| formula | symmetry | method | remark | energy of mixing from Li3ClI2 and Li3ClBr2 in the Imm2 structure [meV/atom] |
|---|---|---|---|---|
| Li3ClIBr | Cc | PBEsol+D3 | doubtful: it includes the strain energy of another functional's geometry | 1.586 |